Simulation summary

Task: estimate the LAK on r2SCAN geometries result for an O atom (bonded to 2 Ga and 1 Zn; 3.54 Å from the defect) at an O vacancy (charge +2; the missing O was bonded to 2 In and 2 Zn; nearest metals Zn at 2.1 Å, In at 2.2 Å, In at 2.3 Å, Zn at 2.5 Å and Ga at 2.7 Å) in amorphous InGaZnO4 (cooled at 3 K/ps) (remark: such values missed their lab check; a learned potential made the glass; includes a lasting rearrangement of the glass).
Answer: ¹⁷O quadrupole coupling C_Q (eQV_zz/h) 5.15 MHz

Q: What does r2SCAN-D4/SMD//B3LYP-D4 with no outer waters give for the aqueous conversion of [Ir(C3H2O4)(H2O)4]⁺ (octahedral, singlet, ligand bound by 2 carboxyl O) to [Ir(C3H3O4)(OH)(H2O)4]⁺ (octahedral, singlet, ligand bound by 1 carboxyl O, protonated at carboxyl O) (balanced by liquid water; ligand, in any protonation state: malonate) (remark: not checked against measurements)?
A: The standard ΔG at 25 °C is 23.9 kJ/mol.